DFT results

We ran r2SCAN on H_{i} in L12 erbium trialuminide (remark: 4f moments left out) and found that its binding energy E_b of one inserted H atom is -0.54 eV, its effective volume of one added hydrogen atom is 3.9 Å3 and its difference in total cell magnetic moment (with minus without one interstitial H atom) is 0.00 Bohr magnetons.